According to HSEsol, CsPbBr3 (P63mc) has a total magnetic moment per atom of 0.00 μB/atom. According to r2SCAN+D4, CHONS (P-1) has a total magnetic moment per atom of 0.00 μB/atom. At the r2SCAN+rVV10 level, LaHBr (R-3m) shows a total magnetic moment per atom of 0.00 μB/atom. According to r2SCAN+U, Li2Co3O5 (P-1) (remark: the magnetic order is undecided) has a total magnetic moment per atom of 0.10 μB/atom. According to r2SCAN, Ag₃NaSeS (P-6m2) has a total magnetic moment per atom of 0.00 μB/atom. According to r2SCAN, PuNa₂F₆ (P321) (remark: the magnetic order is undecided) has a total magnetic moment per atom of 0.44 μB/atom. According to PBE, AlZn₂Si₂N₅ (P2₁) has a total magnetic moment per atom of 0.00 μB/atom. According to r2SCAN+U, Rb2Fe2O5 (I213) has a total magnetic moment per atom of 0.00 μB/atom.